La3MnWO6S3 (P63/m); r2SCAN; ΔHf -2.8 eV per atom
CsGaSiO4 (#173); r2SCAN; ΔHf -2.5 eV per atom
Mn3B (#63); r2SCAN; ΔHf -0.2 eV per atom
Hf2Mn3Ir (#166); r2SCAN; ΔHf -0.5 eV per atom
C18H12AuS12 (#2); r2SCAN+rVV10; ΔHf 0.1 eV per atom
GeO2 (#20); r2SCAN; ΔHf -1.7 eV per atom [lab value: GeO2 (phase not stated): formation enthalpy = -535 kJ/mol]
Sc8Ge3PS4 (#166); r2SCAN; ΔHf -1.6 eV per atom
C10H16I2N2O2 (P21/c); r2SCAN+rVV10; ΔHf -0.3 eV per atom
Ni2PdGe2 (Pm); r2SCAN; ΔHf -0.3 eV per atom
ScPaMoO6 (#163); r2SCAN; ΔHf -3.1 eV per atom
TlPb2PuBr8 (P2/m); r2SCAN+rVV10; ΔHf -1.3 eV per atom
Ba2InTiO6 (#225); r2SCAN; ΔHf -2.7 eV per atom